First-principles data

InGaSe3 (Cc), neutral Ga-on-In antisite, 30-atom cell, from the pure elements by HSE06 → formation energy E_f -0.10 eV
Ca2TiPt3Si4 (C222, No. 21), point defect Co_Pt (4-fold site), 1 out of 9 by PET-OMat-S (machine-learned potential) → substitution energy E_sub 1.60 eV
Sb3Se2 (R-3m), neutral Sb interstitial, 35-atom cell by optB86b-vdW → mean density of states in a window of roughly ±0.4 eV centred on EF 0.376 states/eV per atom
Mn2Fe5Al (I4/mmm, No. 139) by MACE-MPA-0 (machine-learned potential) → V/N 11.5 Å^3/atom
RuNi5Cu2 (Immm) by vdW-DF2 → net spin moment 0.22 μB per atom
Cu12Al3Ag (C2/m, No. 12) by PBEsol (remark: doubtful: it relaxed to a cell whose proportions differ from the given one's by over 8%) → V/N 12.2 Å^3/atom
Na2FeSe2 (Ibam, No. 72), point defect Ga_Fe, 1 out of 6 by r2SCAN+rVV10 (remark: not the ground state) → total spin moment ms of the cell 19 Bohr magnetons, max. atomic spin moment ms 3.369 Bohr magnetons
TaMo8 (I4/mmm, No. 139), (110) slab, film 20.0 angstroms in thickness by r²SCAN → average nearest-neighbour interatomic distance 2.698 angstrom, z_max − z_min of the slab's atomic positions 17.82 angstrom, min. internuclear distance 2.657 angstrom
IrCo5 (Cm, No. 8), (010) slab, film 5.1 angstroms in thickness by HSE06 → electron work function 4.48 eV
full-Heusler Co2FeAl, point defect Zn_Co, 1 out of 16 by BEEF-vdW (remark: doubtful) → total spin moment ms of the cell 38.91 Bohr magnetons
Ca5Mg4Y (P4/mmm, No. 123), (110) slab, film 5.5 angstroms in thickness by r²SCAN → average nearest-neighbour interatomic distance 3.316 angstrom, z_max − z_min of the slab's atomic positions 4.533 angstrom, min. internuclear distance 3.280 angstrom
purple plague (AuAl2) (Fm-3m, No. 225), point defect Na_Al, 1 out of 32 by r²SCAN → lattice constant a 6.030 angstrom, average of the 4 shortest interatomic distances from the doping site 2.728 angstrom, relative change in mean atomic volume 0.975 %
NiCuTe (F-43m, No. 216), (110) slab, film 10.2 angstroms in thickness by HSE06 (remark: doubtful) → electron work function 5.03 eV
Cs2TeO2F4 (C2/m, No. 12), (010) slab, film 9.4 angstroms in thickness by HSE06 → computed band gap 5.05 eV
KScRu2O6 (Imm2, No. 44), (100) slab, film 11.3 angstroms in thickness by r²SCAN → surface energy γ 1.21 J/m2
AuCu4 (Immm, No. 71) by EAM (force field) → bulk modulus K 187 GPa
Ba3Bi2 (P-3m1, No. 164) by MACE-MPA-0 (machine-learned potential) → V/N 48.1 Å^3/atom
CaAg2Ga2 (I4/mmm, No. 139), point defect Cd_Ga, 1 out of 18 by r²SCAN → lattice constant a 4.411 angstrom, unit-cell parameter c 10.63 angstrom, average of the 5 shortest interatomic distances from the doping site 2.727 angstrom, relative change in mean atomic volume 0.930 %
A15 Mo3Al (Pm-3n), Pd substituting for Mo, 1 in 24 by r²SCAN → substitution energy E_sub 1.03 eV
LaAuCu2 (R3m, No. 160) by HSE06 → mean density of states in a window of roughly ±0.2 eV centred on EF 0.524 states/eV per atom, ⟨vF⟩ 5.164 10⁵ m/s
Ti2CO (I41/amd), Si substituting for C, 1 in 8 by PBEsol → substitution energy E_sub 4.10 eV
Ta4MoSSe9 (Cm), Sb substituting for Se (site 9 of 9), 1 in 27 by OFR2 (remark: doubtful: it includes the strain energy of another functional's geometry) → substitution energy E_sub 1.94 eV
Co2Pd6Ni (Fmmm, No. 69) by r²SCAN → mean density of states in a window of roughly ±0.2 eV centred on EF 0.775 states/eV per atom, degree of spin polarisation around EF -62.25 %, max. atomic spin moment ms 2.266 Bohr magnetons
Cd4MnSe4Te (I-4, No. 82), point defect Te_Se^{0}, 30-site supercell, all Δμ = 0 relative to the elemental phases by SevenNet-0+D3(BJ) (machine-learned potential) → formation energy E_f 0.53 eV